DFT results

Calculations on Sn2CGe (space group No. 8) with DFT (r2SCAN) yield a calculated energy band gap of 0.0 eV.
Calculations on ZnIn2 (space group No. 140) (+2.4% uniaxial strain along [001]) with PBE+D3(BJ) yield a density of electronic states g(E) within roughly 0.2 eV on either side of the Fermi level of 0.400 states/eV per atom.
Calculations on IrCo3 (space group Pmm2) with DFT (PBEsol) yield a cell parameter a of 2.575 Å, a lattice parameter b of 4.068 Å, a lattice parameter c of 4.373 Å, a density ρ of 13.38 g/cm³ and an avg. NN distance rNN of 2.490 Å.
Calculations on orthorhombic Bi2Se3 (space group No. 62) with RPBE yield an electron effective mass of 0.28 mₑ. Experimentally, Bi2Se3 (trigonal, R-3m) has an electron mass of 0.15 m_e (density-of-states).